Calculated properties

When BeZnSe2 (I-42d) is calculated with the RPA on formation and cohesion (on r2SCAN's orbitals), the random-phase-approximation (RPA) formation energy is -0.97 eV/atom and the RPA cohesive energy is 3.23 eV/atom.